compound  symmetry  method  result
Pt7Co11Mn2  P-1  r2SCAN  density 13.66 g/cm³; energy above competing phases 74 meV/atom; cohesive energy 5.09 eV/atom; states at Fermi level 0.63 per eV per atom
marcasite-type ruthenium diarsenide(101)  -  r2SCAN  surface energy 1.39 J/m2